First-principles data

Within HSE, trigonal Sn4CuInNi2 (No. 164) is found to have a formation energy of -0.1 eV/atom.
Within HISS, OsS2Br12 (C2/m) (at 0.5 GPa) is found to have a largest spin moment on one atom of 1.488 μB.